First-principles data

A N atom occupying an O lattice site next to a vacant O site (N_O–Va_O) in cuprite (Cu2O) (-1 charge state, slightly distorted from C3v to Cs) was studied in r2SCAN (remark: the structure may be metastable in r2SCAN), where its mean separation of the defect's nitrogen atom from 4 neighbouring copper atoms equals 1.805 Å and its net μ_spin equals 0 μ_B.